First-principles data

Sn2PtAuPd in P3m1, trigonal by MS1 -> formation energy per atom -0.4 eV atom⁻¹
RuAs4 in P-1, triclinic by GGA-PBEsol -> formation energy per atom -0.2 eV atom⁻¹
Co2YP2 in I4/mmm, tetragonal by AM05 (remark: doubtful: it includes the strain energy of another functional's geometry) -> formation energy per atom -1.1 eV atom⁻¹
ZnHg2Cd2S5 in I-4m2, tetragonal by MACE-MPA-0 (machine-learned potential) -> formation energy per atom -0.5 eV atom⁻¹
Zr2VC3 in Immm by MS-B86bl -> formation energy per atom -0.6 eV atom⁻¹
Y2BaS2Se2 in Cccm, orthorhombic by GGA-PBEsol -> formation energy per atom -1.9 eV atom⁻¹
Ti4WRu3 in I4/mmm by WC (remark: doubtful: it includes the strain energy of another functional's geometry) -> formation energy per atom -0.6 eV atom⁻¹
NiSr2P in Amm2, orthorhombic by r2SCAN meta-GGA -> formation energy per atom -0.7 eV atom⁻¹
YPt2Ga3 in P6/mmm by AM05 -> formation energy per atom -0.8 eV atom⁻¹
MgV2Cl6 in C2/m by PET-OMat-S+D3(BJ) (machine-learned potential) (remark: not the ground state) -> formation energy per atom -1.6 eV atom⁻¹
Ir6WNb in P-6m2, hexagonal by HSE06 hybrid DFT -> formation energy per atom -0.6 eV atom⁻¹
InAlB2Sb4 in Pmm2 by PET-OMat-S (machine-learned potential) -> formation energy per atom 0.3 eV atom⁻¹
IrBiS in P213 by GGA-PBEsol -> formation energy per atom -0.3 eV atom⁻¹
BaCaSe2O6 in R-3 by HSE06 hybrid DFT -> formation energy per atom -1.9 eV atom⁻¹
NbK2SbO6 in Fm-3m, cubic by DFT-LDA (remark: doubtful: it includes the strain energy of another functional's geometry) -> formation energy per atom -2.4 eV atom⁻¹
VNbTaN3 in P-6, hexagonal by GGA-PBEsol -> formation energy per atom -1.2 eV atom⁻¹
Al2In2NP3 in P3m1, trigonal by LAK (remark: doubtful: it includes the strain energy of another functional's geometry) -> formation energy per atom -0.4 eV atom⁻¹
CaAg4Sb2 in R-3m by r2SCAN meta-GGA -> formation energy per atom -0.3 eV atom⁻¹
SnRbTe2F in P21/m, monoclinic by WC (remark: doubtful: it includes the strain energy of another functional's geometry) -> formation energy per atom -1.1 eV atom⁻¹
Ba2Ca2Sb2O in I4/mmm by GGA-PBEsol -> formation energy per atom -1.7 eV atom⁻¹
AuRb4Cl3 in Pm-3m, cubic by r2SCAN meta-GGA -> formation energy per atom -1.7 eV atom⁻¹
Sr3InPO3 in P63/mmc by optB86b-vdW (remark: doubtful: it includes the strain energy of another functional's geometry) -> formation energy per atom -1.8 eV atom⁻¹
Tl2MnCl5Br in I4mm by r2SCAN meta-GGA -> formation energy per atom -1.2 eV atom⁻¹
Ga5In2P4As3 in Cm, monoclinic by PET-OMAD-S (machine-learned potential) -> formation energy per atom -0.3 eV atom⁻¹